Task: estimate the DFT-PBEsol result for Au3 cluster adsorbed on the clean (-111) surface of monoclinic HfO2 (prior to any reaction with the substrate) (remark: the same calculation in r2SCAN+rVV10 missed its lab check).
Answer: energy of the heaped or upright form less the flat-lying form 0.15 eV

Task: estimate the DFT-r2SCAN result for an In atom (bonded to 6 O; 3.58 Å from the defect) at an O vacancy holding one H (charge +1; as H on metal; the missing O was bonded to 1 In and 3 Zn; nearest metals In at 1.9 Å, Zn at 2.0 Å, Zn at 2.0 Å, Zn at 2.3 Å and Zn at 3.4 Å) in amorphous In-Zn oxide (In:Zn = 1:3) (remark: not checked against measurements; a learned potential made the glass; includes a lasting rearrangement of the glass; without the cell's charged background, about 0.2 eV higher per unit of positive charge; with the core hole its sign may differ).
Answer: initial-state In 1s binding-energy shift (relative to its element's mean in the defect-free film) 0.15 eV and initial-state In 1s binding-energy shift (relative to the same atom without the defect) -0.03 eV

Task: estimate the HSE06-D3(BJ)//r²SCAN+rVV10 result for the reaction BuSH → SBu* + H* (by S-H scission; BuSH = butanethiol) on amorphous Ta2O5 with 4.7 OH per nm² (1.27 nm² cell) (remark: not checked against measurements; one patch of a glass that a learned potential made; the slab has a lower form).
Answer: reaction energy (from the separated reactants to the adsorbed products) -0.88 eV

Q: What does HSE06-D3(BJ)//r²SCAN+rVV10 give for the etch step F2(g) → F (on a further Ge and a further Si) + F (on a further Si), with the surface's Ge-Si parted (the first reaction of F2 near the Si-Ge back bond of (*Ge)SiF3; once the site has reacted with 2 F2; Ge in place of three of the site's Si neighbours) on Si(100)-(2×1), with one F on each dimer atom (1.18 nm² cell) (remark: r2SCAN+rVV10 missed its lab check on barriers; a lower path may exist; another bond may react more easily; the saddle may be that of another motion)?
A: The activation barrier (from the adsorbed state) is 0.19 eV, the transition-state energy (relative to the separated reactants) is 0.14 eV, the reverse barrier is 5.76 eV and the overall barrier (largest rise from any state to a later one) is 0.19 eV.